* Zn4Se2TeS (Pm): B1WC (remark: doubtful: it includes the strain energy of another functional's geometry) mixing enthalpy with respect to R3m Zn2SeTe and R3m Zn2SeS 17.72 meV per atom